First-principles data

* V-W-Ru compound V2WRu3 [P4/mmm]: DFT-r2SCAN absorption of a small sphere in water (400 to 700 nm) 7.0 μm²/μm³, absorption of a small sphere in water (700 to 1350 nm) 2.9 μm²/μm³
* Ag-Sn compound Ag8Sn3 [C2/m]: DFT-r2SCAN absorption of a small sphere in water (400 to 700 nm) 16 μm²/μm³, absorption of a small sphere in water (700 to 1350 nm) 3.0 μm²/μm³
* YPd4Cu3 [P4/mmm]: DFT-r2SCAN absorption of a small sphere in water (400 to 700 nm) 13 μm²/μm³, absorption of a small sphere in water (700 to 1350 nm) 5.7 μm²/μm³
* Ag2CdSnS4 [Pm]: r2SCAN+rVV10 absorption of a small sphere in water (400 to 700 nm) 5.1 μm²/μm³, absorption of a small sphere in water (700 to 1350 nm) 2.1 μm²/μm³